DFT results

According to TPSS, Ga2Al4N3P3 (Cm) has a calculated band gap of 0.31 eV.
At the B1WC level, orthorhombic GeSiO4 (#65) shows a calculated band gap of 4.92 eV.